compound, functional, remark, result
surface reaction HCOOH_ads → HCOO_ads + H_ads on single-crystal Ru(10-11), rev-vdW-DF2, -, O-H bond length in the transition state (breaking bond) 1.33 Å; magnitude of the imaginary frequency at the transition state in the rigid-slab approximation 1098 cm^-1; net Bader charge of the adsorbate at the transition state -0.35 e; ZPE(TS) − ZPE(reactant state) -0.18 eV
bimolecular surface reaction of N(CH₃)₂ and HCOOH adsorbates to HN(CH₃)₂ and HCOO adsorbates on the (110) face of molybdenum, rev-vdW-DF2, -, O-H bond length in the transition state (breaking bond) 0.99 Å; length of the forming N-H bond in the transition state 2.30 Å; magnitude of the imaginary frequency at the transition state in the rigid-slab approximation 122 cm^-1; net Bader charge of the adsorbate at the transition state -1.33 e; ZPE(TS) − ZPE(reactant state) -0.05 eV
*H₂O + *F → *HF + *OH on Co(0001), rev-vdW-DF2, -, O-H bond length in the transition state (breaking bond) 1.31 Å; length of the forming H-F bond in the transition state 1.08 Å; magnitude of the imaginary frequency at the transition state in the rigid-slab approximation 119 cm^-1; net Bader charge of the adsorbate at the transition state -0.66 e; ZPE(TS) − ZPE(reactant state) -0.07 eV
*CH₃OH + *F → *CH₃O + *HF on Ir(211), rev-vdW-DF2, the saddle is mainly another motion than the bond's breaking, O-H bond length in the transition state (breaking bond) 1.06 Å; length of the forming H-F bond in the transition state 1.38 Å; magnitude of the imaginary frequency at the transition state in the rigid-slab approximation 49 cm^-1; net Bader charge of the adsorbate at the transition state -0.51 e; ZPE(TS) − ZPE(reactant state) -0.02 eV
surface reaction CH₃C(C)OH_ads → CH₃C(C)O_ads + H_ads on single-crystal Rh(111), rev-vdW-DF2, -, O-H bond length in the transition state (breaking bond) 1.43 Å; magnitude of the imaginary frequency at the transition state in the rigid-slab approximation 921 cm^-1; net Bader charge of the adsorbate at the transition state -0.15 e; ZPE(TS) − ZPE(reactant state) -0.18 eV
decomposition of CH₂OH* into HCHO* and H* over the Mo/Si-terminated (110) facet of MoSi₂ in its tetragonal phase, rev-vdW-DF2, -, O-H bond length in the transition state (breaking bond) 1.30 Å; magnitude of the imaginary frequency at the transition state in the rigid-slab approximation 1311 cm^-1; net Bader charge of the adsorbate at the transition state -0.95 e; ZPE(TS) − ZPE(reactant state) -0.21 eV